Simulation summary

crystal & symmetry & method & remark & energy of mixing from Pt and Ir in the Fm-3m structure [meV/atom] \\
\hline
Ir1 Pt1 & P4/mmm, No. 123 & DFT (PBE) & doubtful: it includes the strain energy of another functional's geometry & 121.2 \\